Task: estimate the GGA-PBEsol result for La8SbAs4S3 (R-3m, No. 166).
Answer: bulk modulus 74 GPa

Q: What does PET-OMat-S (machine-learned potential) give for Fe13Sn2Ge (P4/mmm)?
A: The bulk modulus is 119 GPa.

Q: What does PET-OMAD-S (machine-learned potential) give for Li2CdSiTeSe3 (Cm, No. 8)?
A: The bulk modulus is 35 GPa.

Q: What does GGA-PBEsol give for HgZnSe2 (Pna21)?
A: The bulk modulus is 57 GPa.

Task: estimate the PET-OMat-S (machine-learned potential) result for Cu8Ti2Pt (C2/m, No. 12).
Answer: bulk modulus 151 GPa

Q: What does MACE-MPA-0 (machine-learned potential) give for KAgReBr3Cl3 (P1, No. 1) (remark: doubtful: it relaxed to a cell whose proportions differ from the given one's by over 8%)?
A: The bulk modulus is 10 GPa.

Task: estimate the MACE-MPA-0 (machine-learned potential) result for ScMo2Al2In2 (Imm2).
Answer: bulk modulus 130 GPa

Q: What does PET-OMAD-S (machine-learned potential) give for Rb2NbI6 (Fm-3m, No. 225)?
A: The bulk modulus is 13 GPa.

Q: What does PET-MAD-S 1.6 (machine-learned potential) give for MgPo (F-43m)?
A: The bulk modulus is 31 GPa.

Q: What does r²SCAN give for Sn6Si3Ge (Imm2)?
A: The bulk modulus is 56 GPa.

Q: What does MACE-MPA-0 (machine-learned potential) give for LiZrCu2Au2 (Imm2, No. 44)?
A: The bulk modulus is 112 GPa.

Q: What does PET-OMat-S (machine-learned potential) give for CrRh2 (P63/mmc)?
A: The bulk modulus is 239 GPa.

Task: estimate the GGA-PBEsol result for Nb3Ga2C (P4132, No. 213).
Answer: bulk modulus 204 GPa

Q: What does r²SCAN give for Pd5Sn (R32)?
A: The bulk modulus is 173 GPa.

Q: What does SG4 give for ordered Ti3Te0.5Se0.5 (Pm-3, No. 200)?
A: The bulk modulus is 126 GPa.

Q: What does MACE-MPA-0 (machine-learned potential) give for Mg2Au3Ag3Hg (Cm, No. 8)?
A: The bulk modulus is 81 GPa.

Task: estimate the GGA-PBEsol result for PdAu2Zn2 (R-3m, No. 166).
Answer: bulk modulus 154 GPa

Q: What does GGA-PBEsol give for TaPt14Cu (P4/mmm)?
A: The bulk modulus is 280 GPa.

Q: What does SevenNet-l3i5 (machine-learned potential) give for TlHfS2F (P21/m, No. 11)?
A: The bulk modulus is 28 GPa.

Task: estimate the MACE-MPA-0+D3(BJ) (machine-learned potential) result for BiSeCl (P21/m, No. 11).
Answer: bulk modulus 19 GPa

Q: What does HSE give for Li2NiCu9 (P-3m1, No. 164)?
A: The bulk modulus is 102 GPa.

Task: estimate the PET-OMat-S (machine-learned potential) result for Ca2Pd3Sb (P63/mmc, No. 194).
Answer: bulk modulus 80 GPa

Task: estimate the optPBE-vdW result for BaPdSeS (P21/m, No. 11).
Answer: bulk modulus 38 GPa

Task: estimate the SevenNet-0 (machine-learned potential) result for Cu3AgBi2O6 (P21/c, No. 14).
Answer: bulk modulus 104 GPa